Computed values

crystal; symmetry; case; functional; local spin population from Voronoi analysis [electrons]
4H-SiC; -; Sc(Si)-P(C) complex, 4H polytype, charge +1, spin 1/2, on the quasi-cubic site of C and the quasi-cubic site of Si, about Cs symmetry, nucleus: Sc with 4 C at 2.07 to 2.37 Å and 1 P at 2.43 Å, part of the defect, 2.14 Å from the atom with the most spin; r2SCAN on HSE06 geometries; 0.093
monoclinic HfO2; P21/c; Sc on Hf's site next to interstitial Cu, charge +1, spin 1/2, about C1 symmetry, nucleus: Sc with 7 O at 2.05 to 2.33 Å and 1 Cu at 2.51 Å, part of the defect, 2.51 Å from the atom with the most spin; r2SCAN on HSE06 geometries; -0.005